Formula & Case & Method & d$_{avg}$ of the bonds involved in the stretching mode [Å] \\
\hline
alpha-cristobalite SiO$_{2}$ (101) surface carrying 4.9 × 10¹⁴ single silanols/cm² & band of the Si-O stretch of OH bonded to Si (mixed with the motion of the slab's own bonds; bend of OH bonded to Si; the lower in wavenumber of 2 such; one mode per cell) at the reacting site before the step Zn-O-H* + Hf(NMe2)4 → Zn-O-Hf(NMe2)3* + HNMe2 (earlier: ZnMe2 binds at O-H and loses Me as CH4, then H2O replaces the grafted group's Me with OH, releasing CH4), supercell cross-section 1.6 nm² & GGA-PBEsol & 1.638 \\